Formula  Method  Sn-Cl distance (new bond in the first product) [Å]  Sn-Cl Mayer bond order (new bond in the first product)  Hirshfeld charge on the Sn in the first product [e]  Al-C distance (new bond in the second product) [Å]  Al-C Mayer bond order (new bond in the second product)  Hirshfeld charge on the Al in the second product [e]
homogeneous gas reaction in which Sn(CH3)4 and AlCl3 swap ligands to yield Sn(CH3)3Cl and Al(CH3)Cl2  ωB97X-D3(BJ)  2.35  0.91  0.54  1.93  1.13  0.56